Task: estimate the DFT-PBE result for a C(N) center (next to 1 Ge and 2 Si) in Ge3Si3N8 (#174) (1 in 24).
Answer: substitutional energy 2.85 eV

Q: What does DFT-PBEsol give for the (100) surface of gallium aluminum phosphide (GaAlP2) (#115) (9.7 Å film)?
A: The E_vac − E_VBM is 5.48 eV.

Q: What does HSE06@PBE give for a sheet of Al2SeS (R3m) (2 layers) (remark: doubtful)?
A: The electron affinity χ is 3.92 eV.

Task: estimate the DFT-PBEsol result for intermetallic HfTi (#8).
Answer: lattice parameter a 10.93 Å, cell length b 3.058 Å and c-axis lattice parameter 7.116 Å

Q: What does DFT (r2SCAN) give for intermetallic Pt2AgCu4Al3(010) surface (#8) (6.3 Å film)?
A: The electronic density of states near the Fermi level (within about 0.2 eV) is 0.438 states/eV per atom.

Q: What does DFT-PBE give for a (001)-oriented film of strontium manganese oxide (Sr2MnO4) (about 12 Å thick) (remark: not the ground state; doubtful)?
A: The electronic density of states near the Fermi level (within about 0.2 eV) is 0.072 states/eV per atom and the spin polarization near the Fermi level is 99.97 %.

Task: estimate the DFT-PBE result for an As(P)^0 center (site 2 of 2) in In2Ga2P3As (#25) (32-atom cell).
Answer: computed largest spacing between adjacent energy levels near the Fermi level 0.624 eV and computed E_gap (HOMO-LUMO) 0.624 eV

Q: What does hybrid DFT (HSE06) give for a Mn(Cd) center in wurtzite CdS (1 in 18)?
A: The computed largest spacing between adjacent energy levels near the Fermi level is 2.154 eV, the computed E_gap (HOMO-LUMO) is 2.154 eV, the total spin magnetic moment of the cell is 5 μB and the highest spin moment of any atom is 4.447 μB.
In the lab, undoped CdS (greenockite, P63mc) shows a band gap of 2.4 eV.

Q: What does DFT-PBEsol give for a V(Mg)^0 center (6-fold site) in magnesium titanium oxide (Mg2Ti3O8) (#186) (26-atom cell)?
A: The total spin magnetic moment of the cell is 2 μB and the highest spin moment of any atom is 0.185 μB.

Q: What does MACE-MPA-0 (machine-learned potential) give for vacancy-ordered double perovskite Cs2TeCl6(111) surface (12.1 Å film)?
A: The surface energy σ is 0.07 J/m².

Task: estimate the DFT-PBEsol result for In3PAs2 (#156).
Answer: E_f -0.20 eV atom⁻¹

Task: estimate the DFT-PBEsol result for intermetallic ScTaRuFe (#99).
Answer: electronic density of states near the Fermi level (within about 0.2 eV) 0.365 states/eV per atom and highest spin moment of any atom 0.149 μB